Simulation summary

formula	symmetry	case	experiment	method	result
La₃ScO₆	R3	biaxially strained by -0.8% in the (0001) plane	-	PBEsol	lattice constant a 5.899 Å; lattice constant c 16.92 Å; density 5.448 g/cm³; mean distance to the nearest neighbour 2.210 Å; shortest distance from La to its first shell of neighbours 2.312 Å; longest distance from La to its first shell of neighbours 2.558 Å
ordered KTa₀.₅Nb₀.₅O₃	R3m	-	KTa0.5Nb0.5O3 (alloy): band gap 3.6 eV	LDA	calculated band gap 1.8 eV